vdW-DF3-opt2 run on rhombohedral dibarium nitride (R-3m) finished: ionisation energy of a free-standing layer = 3.09 eV, vacuum level difference across the freestanding monolayer = 0.00 eV, calculated bandgap difference ΔEg (isolated layer minus bulk crystal) = 0.00 eV, net sheet magnetisation of a free-standing layer = 0 μB per nm², energy per unit area required to peel a layer from the bulk = 41.6 meV/Å²